GaAlAs$_{2}$ (space group No. 8) (P3m1 order) was studied in HSE06 (remark: doubtful: it includes the strain energy of another functional's geometry), where its total-energy difference E − E(ordered Pmn21) equals 0.118 meV/atom. Within PBE, Sn$_{2}$SSe (space group No. 8) (remark: doubtful: it includes the strain energy of another functional's geometry) is found to have a total-energy difference E − E(ordered Pmn21) of -0.191 meV/atom.